{"compound": "BaCa2Ir", "space_group": "Cmcm", "method": "r2SCAN+rVV10", "worst-axis ρ0λ [×10⁻¹⁶ Ω m²]": 30.7}
{"compound": "Ba3CaZn3", "space_group": "Cmcm", "method": "r²SCAN", "mean Bader atomic volume of barium [Å^3]": 36.0, "mean Bader atomic volume of calcium [Å^3]": 23.8, "mean Bader atomic volume of zinc [Å^3]": 41.6}
{"compound": "SrNbO3", "space_group": "I4/mcm", "method": "r²SCAN", "density of states at the Fermi level [per eV per atom]": 0.25}
{"compound": "TlCuBr5", "space_group": "C2/c", "method": "r2SCAN+U+rVV10", "E above hull [meV/atom]": 97, "volumetric mass density [g/cm³]": 4.93, "formation energy with SOC [eV per atom]": -0.417}